Simulation summary

## clean TiN(100), reaction pyrrole → C4H4N* + H* (by C-H scission, on the surface's metal atoms), 1.16 nm² cell, gas at 10 Pa
transition-state theory on optB88-vdW//r2SCAN+rVV10 results
remark: r2SCAN+rVV10 missed its lab check on sticking probabilities; assumes that the H is carried off; with estimated vibrations
log10 of the net rate per site in s⁻¹, ignoring competing reactions (150 °C): -9.3
log10 of the net rate per site in s⁻¹, ignoring competing reactions (250 °C): -7.4
log10 of the net rate per site in s⁻¹, ignoring competing reactions (350 °C): -6.0
log10 of the net rate per site in s⁻¹, ignoring competing reactions (450 °C): -5.0

## Ge-Sn bond breaking by H2O in the water-solvated Ge(OH)3-SnH3 cluster model of GeSn, 3 further explicit waters, in pure water, associative path
ωB97M-V/C-PCM//B3LYP-D4 results
remark: this method missed its lab check
Gibbs energy barrier at 25 °C (largest rise from the reactants or any minimum reached first): 135.1 kJ/mol
log10 of the Eyring rate per bond in s⁻¹ (25 °C, in pure water): -10.9